bond-breaking step CH$_{2}$C(O)CHC(CH$_{2}$)O* → CH$_{2}$C(O)CHC(CH)O* + H* on oxygen-precovered ruthenium (0001), 3.9 O nm⁻², 1.02 nm² cell by harmonic transition-state theory on rev-vdW-DF2 (remark: this method missed its lab check on clean surfaces' barriers; the layer rearranges into a higher form than its reference, and a lower one may exist) => base-10 logarithm of the forward reaction rate constant in s⁻¹ at 200 °C 0.6, base-10 logarithm of the forward reaction rate constant in s⁻¹ at 300 °C 2.9, base-10 logarithm of the forward reaction rate constant in s⁻¹ at 400 °C 4.4, log₁₀(k_−1/s⁻¹), reverse step, per site with θ = 1 for each reacting adsorbate, T = 300 °C 10.8